Simulation summary

Task: estimate the r²SCAN ΔSCF on HSE06 geometries result for a Zr atom (bonded to 6 O at 2.08 to 2.23 Å and 1 Cl at 2.52 Å; bonded to the added Cl; 1.5 Å into the orthorhombic Hf0.5Zr0.5O2 from the interface) at an O vacancy with added Cl (charge -1; 0.1 Å into the amorphous SiO2 from the interface) in a stack of orthorhombic Hf0.5Zr0.5O2(100) on amorphous SiO2 (remark: atoms' shifts narrowly missed their lab check; one small model of the interface; the alloy is an ordered stand-in; includes a wider rearrangement of the stack; atoms move off their sites).
Answer: core-level Zr 3d binding-energy shift (relative to the same atom without the defect) -0.31 eV

Task: estimate the PBEsol ΔSCF on r²SCAN geometries result for the (Zr_Al + B_Al) complex in wurtzite AlN (P6_3mc) (charge +1, atom: Zr with 5 N at 2.03 to 2.86 Å, part of the defect) (remark: such values missed their lab check, which had only other elements).
Answer: core-level Zr 3d binding-energy shift (relative to Zr on Al's site at charge +1) -0.02 eV